Computed values

crystal & case & functional & initial mean Bader charge of surface O later bonded to 1 added H [e] & mean net atomic charge (Bader) after modification, surface O with 1 added H neighbours [e] & average initial length of the O–Hf back bonds left unbroken by the modification, for surface O atoms that bond to 1 added H [angstrom] & avg. O-Hf back bond length, modified surface, intact bonds, surface O with 1 added H [angstrom] \\
\hline
hydroxylated m-HfO2(001) (7.6 bridging OH/nm²) after adsorption of 0.9 HF/nm² & 1.05 nm² supercell & r2SCAN+rVV10 & -1.28 & -1.30 & 1.985 & 2.224 \\